DFT results

interstitial O at the Σ17 (1 -5 5)/(-7 -1 1) asymmetric grain boundary (61.9°) in fluorite CoSi2 (site ranked 26 of 77 by stability with a machine-learned interatomic potential (1 = most stable), 0.99 solute atoms/nm²) was studied in GGA-PBEsol (remark: not checked against measurements; may depend on the cell's size), where its energy change on segregation from the most stable site in bulk CoSi2 (negative for binding) equals -0.13 eV.